DFT results

crystal	symmetry	method	shear sound speed (polycrystalline) [km s⁻¹]	θ$_{D}$ from the mean sound velocity [K]
monoclinic Cd$_{2}$HgMg$_{2}$S$_{6}$Zn	Cm, #8	SevenNet-0 (machine-learned potential)	2.100	242.6